Computed values

| crystal | space group | case | theory | result |
|---|---|---|---|---|
| rhombohedral AgCu3O2 | R-3m | - | r²SCAN | cell volume per atom 14 Å³ per atom |
| hexagonal HfMoN2 | P-6 | +2% uniaxial strain along [0001] | MACE-MPA-0 (machine-learned potential) | cell volume per atom 12 Å³ per atom |
| alpha2-Ti3Ga | - | - | PBEsol | G_VRH 56.25 GPa; Young's modulus E in the Hill approximation 147.3 GPa; C11 194.7 GPa; C12 109.6 GPa; C13 74.23 GPa; C33 253.2 GPa |
| rhombohedral ordered Zn0.5Cd0.5Se0.25Te0.75 | R3m | -2.4% biaxial strain in the (0001) plane | PBE | strain component in the direction normal to (0001) 1.661 % |
| BaSrHf2O6 | Amm2 | - | PBEsol | cell volume per atom 14 Å³ per atom |
| Cu4ICl3 | P-43m | -3% biaxial strain in the (111) plane | MACE-MPA-0 (machine-learned potential) | strain energy 7.370 meV per atom; average in-plane normal stress (+ tensile, − compressive) -1.746 GPa |
| B2AlSb3 | Imm2 | - | vdW-DF | aggregate compressional wave velocity V_P 5.217 km/s; polycrystalline shear wave velocity 3.239 km/s; Debye temperature from elastic constants 373.3 K |
| trigonal PbSi3C2Ge2 | P3m1 | at 4 GPa | MACE-MPA-0 (machine-learned potential) | cell volume per atom 16 Å³ per atom |